Simulation summary

Compound, Space group, System, Theory, Remark, Result
gas-phase reaction Si(CH3)3(N(C(CH3)(NCH3))(CH3)) → Si(CH2)(CH3)(N(C(CH3)(NCH3))(CH3)) + CH4, -, -, PBE0-D3(BJ), -, magnitude of the transition state's imaginary frequency 1374 cm-1; C-H distance in the transition state (breaking bond) 1.526 Å; Si-C distance in the transition state (breaking bond) 2.385 Å; C-H distance in the transition state (forming bond) 1.356 Å
non-crystalline HfO₂ with 6.7 surface OH groups per square nanometer, -, "reaction O-H* + MoO2Cl2 → O-MoO2Cl* + HCl at a full inhibitor layer of butanethiol (bound by BuSH + OH* → C4H9S* + H2O; 3.3 per nm²), lateral cell area 1.19 nm², under 10 Pa of gas", transition-state theory on rev-vdW-DF2//r2SCAN+rVV10, "not checked against measurements; from a constrained structure, not a true saddle; one patch of a glass that a learned potential made; the top may be a constrained point on the way into the layer; with estimated vibrations", "log10 of the net rate per site in s⁻¹, ignoring competing reactions (250 °C) -0.7; log10 of the net rate per site in s⁻¹, ignoring competing reactions (400 °C) -0.7; log10 of the net rate per site in s⁻¹, ignoring competing reactions (550 °C) -0.7"
gaseous Ti(OEt)4, -, name: tetraethoxotitanium, ωB97X-D3(BJ), -, zero-point energy 7.708 eV
5-layer stack of WSe2 in AbA CaC BcB CbC BaB stacking, -, "stacking notation starts at the bottom, capitals mark anions", optB86b-vdW, not checked against measurements, spacing between the facing atomic planes of layers 1 and 2 (from the bottom) 3.198 Å; spacing between the facing atomic planes of layers 2 and 3 (from the bottom) 3.198 Å; spacing between the facing atomic planes of layers 3 and 4 (from the bottom) 3.188 Å; spacing between the facing atomic planes of layers 4 and 5 (from the bottom) 3.199 Å
reaction H2O* + O* → 2 OH* on Si-terminated tetragonal MoSi2(112) precovered with 14.5 O per nm², -, cell cross-section 1.24 nm^2, r2SCAN+rVV10//rev-vdW-DF2, the same calculation in rev-vdW-DF2 missed its lab check on clean surfaces' barriers; the surface itself rearranges; the layer has a lower arrangement that the search missed; the layer rearranges into a lower form than its reference; may include a further rebuilding of the surface, activation barrier from the separately adsorbed reactants 0.14 eV
diamond cubic Si, Fd-3m, "point defect Se_Si, N_defect = 1e20 cm^-3, charge state +2, free-carrier scattering omitted", PBEsol (partly with r2SCAN force constants) + T-matrix and Boltzmann transport, "the same calculation in r2SCAN missed its lab check on dopants that give free carriers; from a small supercell, whose images affect the defect strongly", lattice thermal conductivity at 200 K 114 W/(m K); lattice thermal conductivity at 400 K 57.2 W/(m K); lattice thermal conductivity at 600 K 38.9 W/(m K)
F substitutional at the Se site of freestanding single-layer 1T-PtSe₂, -, -, dielectric-dependent range-separated hybrid r2SCAN, such values missed their lab check, transition level above valence band (+1/0) 1.05 eV; transition level below conduction band (+1/0) 1.43 eV; transition level relative to the vacuum level (+1/0) -5.39 eV; transition level above valence band (0/-1) 2.02 eV; transition level below conduction band (0/-1) 0.45 eV; transition level relative to the vacuum level (0/-1) -4.42 eV
wurtzite GaN with Y on 33.3% of the cation sites, -, "(0001) film at -3% biaxial strain, one quasi-random Ga32Y16N48 cell", r2SCAN+rVV10, not checked against measurements, static permittivity perpendicular to c (at fixed strain) 11.60; static permittivity along c (at fixed strain) 13.32
W substituting for one Ru atom in the top layer of the Al/Ru-terminated RuAl(110) surface, -, -, rev-vdW-DF2, -, height of W above the clean surface's top atoms -0.29 Å; displacement of W from the lattice site 0.27 Å; distance from W to the nearest Ru 2.51 Å; distance from W to the nearest Al 2.62 Å; Bader charge of W -0.15 e; largest displacement of a host atom 0.29 Å
isolated neutral Mg–Ag diatomic system, -, "lowest state found, impact parameter b = 0, vs. Ecm", scalar-relativistic CCSD(T), not checked against measurements, distance of closest approach (at 1000 eV) 0.514 Å; distance of closest approach (at 3000 eV) 0.344 Å
bare α-Al2O3(0001), -, "reaction Al* + 3 HCOOH(g) → Al vacancy holding 3 H + Al(HCOO)3(g) at a top Al atom (originally bonded to 3 O), 1.37 nm² cell", ωB97M-V//r2SCAN+rVV10, r2SCAN+rVV10 missed its lab check on which materials etch, overall reaction energy per atom removed -2.05 eV
reaction Al(Me-amd)I2* → AlI2* + Me-amd* on Al-terminated θ-CuAl2(001), -, "Me-amd: N,N'-dimethylacetamidinate", harmonic transition-state theory on r2SCAN+rVV10//rev-vdW-DF2, "the same calculation in rev-vdW-DF2 missed its lab check on barriers; only an estimate, as no saddle converged", "log10 of the forward rate constant in s⁻¹ (200 °C) 6.1; log10 of the forward rate constant in s⁻¹ (300 °C) 7.5; log10 of the forward rate constant in s⁻¹ (400 °C) 8.5; log10 of the backward rate constant in s⁻¹ (300 °C, per site at unit coverages) 7.9; log10 of the reaction probability per collision from the gas (300 °C) 0.0"
gas-phase reaction Ni(hfac)2 → Ni(hfac) + hfac, -, hfac: hexafluoroacetylacetonato, ωB97M-V//PBE0-D3(BJ), not checked against measurements; a ground state's spin is unsure, bond dissociation enthalpy at 298 K 374.0 kJ/mol; Gibbs energy of reaction at 298 K and 1 bar 312 kJ/mol; Gibbs energy of reaction at 500 K and 1 bar 268 kJ/mol; Gibbs energy of reaction at 700 K and 1 bar 223 kJ/mol
the reaction Ru(C6H6)(chd)* → Ru(cyclo[CH2CHCHCHCHCH])(C6H6)* + H* on Ru(0001) precovered with 7.5 O per nm², -, "1.59 nm² cell, chd: 1,3-cyclohexadiene", RPBE//rev-vdW-DF2, any barrier to entering the layer is left out, energy of the transition state relative to the gas-phase reactant 1.62 eV
gas-phase Si₂H₆ activation by Ir(CH₂CHCH₂)(CO)₂ through oxidative addition to yield Ir(CH₂CHCH₂)(SiH₃)₂(CO)₂, -, -, ωB97M-V//ωB97X-D3(BJ), -, Eckart tunneling factor at the highest transition state (100 °C) 1; Eckart tunneling factor at the highest transition state (200 °C) 1; Eckart tunneling factor at the highest transition state (300 °C) 1; Eckart tunneling factor at the highest transition state (400 °C) 1
"antipolar orthorhombic (Pbca) ZrO₂ doped with 9.38 cat.% Pb, charge-compensated by oxygen vacancies on 4.69% of the O sites", -, "0 GPa, Zr₂₉Pb₃O₆₁ quasirandom supercell, single configuration", LDA, not checked against measurements, shortest edge of the pseudocubic cell 4.966 Å; middle edge of the pseudocubic cell 5.099 Å; longest edge of the pseudocubic cell 5.247 Å
first transition state in the aqueous cleavage of the Si-N bond of Si(NHSiH3)3-NH2 (a cluster model of silicon nitride) by HO2⁻ (keeping its O-O bond), -, "3 further explicit waters, etchant at 1 mol/L, associative path; at this point: Si-O forms", ωB97M-V/SMD//B3LYP-D4, -, Si-N Wiberg bond order (bond to the leaving group) 0.73; intrinsic atomic orbital charge on the central Si 1.71 e; intrinsic atomic orbital charge on the leaving N -0.99 e; Si-O Wiberg bond order (forming bond) 0.16
N on O's site in amorphous In-Ga-Zn oxide (In:Ga:Zn = 2:1:3), -, "at an O site originally bonded to Zn at 1.98 Å, Zn at 2.08 Å, In at 2.17 Å, In at 2.22 Å", r2SCAN, "a learned potential made the glass; not checked against measurements, and a related check on crystals missed; one site in one model", transition level above valence band (+1/-1) 0.51 eV
interstitial fluorine at the commensurate interface between Al₃Sc(111) and the titanium-terminated TiN(111) surface, -, "solute coverage 1 atom per 0.87 nm², 1:4 coincidence cell, 0° rotation, TiN strained -3.4% and -3.4%", PBEsol, "the same calculation in r2SCAN missed its lab check; an idealized interface, with no sites tried inside the TiN; the conductor would break within itself first", Rice-Wang change in the work of separation per solute atom (negative if embrittling) (solute on the TiN fracture surface) -2.79 eV
gaseous Mn(OAc), -, name: (acetato)manganese, binary-encounter-Bethe (BEB) theory on Hartree-Fock orbitals with an ωB97M-V threshold, not checked against measurements; Hartree-Fock's electronic state may differ from DFT's, "electron-impact ionization rate coefficient (Maxwellian electrons, kT = 2 eV) 6.4e-16 m³/s; electron-impact ionization rate coefficient (Maxwellian electrons, kT = 3 eV) 3.2e-15 m³/s; electron-impact ionization rate coefficient (Maxwellian electrons, kT = 5 eV) 1.5e-14 m³/s; electron-impact ionization rate coefficient (Maxwellian electrons, kT = 10 eV) 6.9e-14 m³/s"
the reaction Ir(CH2CHCH2)(CO)3* + O* → Ir(CH2CHCH)(CO)3* + OH* on Ir(211), -, -, rev-vdW-DF2, "this method missed its lab check; the barrier may be far too high, as the path may not begin at the reactant's lowest pose; further bonds break past the saddle", activation barrier from the separately adsorbed reactants 1.90 eV
third transition state in the aqueous cleavage of the Si-Si bond of SiH2(OH)-Si(GeH3)3 (a cluster model of SiGe) by F⁻, -, "3 further explicit waters, etchant at 1 mol/L, associative path; at this point: H transfer", ωB97M-V/SMD//B3LYP-D4, -, intrinsic atomic orbital charge on the central Si 1.42 e; intrinsic atomic orbital charge on the leaving Si -0.21 e
3C-SiC (space group F-43m) doped with 1.5×10²¹ cm⁻³ Ga occupying 3.12% of the Si sites, -, "periodically repeated neutral dopants, lattice constants fixed at the undoped r2SCAN values, no SOC", HSE06 on r2SCAN geometries, this method missed its lab check, optical effective mass (undoped host with as many holes in rigid bands) 0.686 m_e; unscreened plasma energy (undoped host with as many holes in rigid bands) 1.74 eV
amorphous InGaZnO4 of low density (4.75 g/cm³), -, "In atom (bonded to 5 O; 3.00 Å from the defect) at interstitial H (charge -1; as H on metal; nearest metals Ga at 1.5 Å, In at 3.0 Å, Ga at 3.2 Å, Ga at 3.4 Å and Ga at 3.5 Å)", r2SCAN, "such values missed their lab check, which had only other elements; a learned potential made the glass; usually not the lowest form at this charge", quadrupole coupling C_Q of ¹¹⁵In 227 MHz; field-gradient asymmetry η 0.81